a one-layer AgSbP2S6 sheet adopting the CuInP2S6 structure (antipolar, alternating rows of cells oppositely polarized, at the polar structure's cell) was studied in GGA-PBEsol (remark: not checked against measurements), where its energy relative to the polar form equals -22.4 meV per 10-atom cell.